Simulation summary

When monoclinic As3 Cd2 N1 Sn2 (space group C2, #5) is calculated with PBEsol, the ρ_calc is 6.040 g/cc, the ⟨d_NN⟩ is 2.337 Å, the unit-cell edge length a is 12.51 Å, the b is 5.914 Å, the lattice constant c is 5.781 Å and the cell angle beta (conventional cell) is 115.6 °.